crystal	case	functional	remark	harmonic wavenumber [cm-1]
(2×1)-reconstructed Si(100) surface with each dimer atom capped by a single H	band of the rock of CH3 bonded to Al (the highest in wavenumber of 3 such; one mode per cell) at the reacting site after the step Si-H* + AlMe3 → Si-AlMe2* + CH4, cell area 1.2 nm²	rev-vdW-DF2	the product may have lower forms	716